Calculated properties

Within PBE0-D3(BJ)//ωB97X-D3(BJ), the gas-phase dissociative ionization e⁻ + Ti(NMe2)(OH)3 → Ti(OH)3 + NMe2⁺ + 2 e⁻ (remark: not checked against measurements; a ground state's spin is unsure; the ion is taken intact, though it has a lower isomer) is found to have a thermochemical threshold at 0 K of 11.61 eV.